Rh self-diffusion along the Σ3 (111)[1-10] symmetric tilt grain boundary in fcc Rh by DFT (PBEsol) (remark: the same calculation in r2SCAN missed its lab check) → vacancy migration barrier along [1-10] (Rh vacancy) 1.76 eV, vacancy migration barrier along [11-2] (Rh vacancy) 1.76 eV, Rh self-interstitial Em ∥ [1-10] 0.34 eV, Rh self-interstitial Em ∥ [11-2] 0.34 eV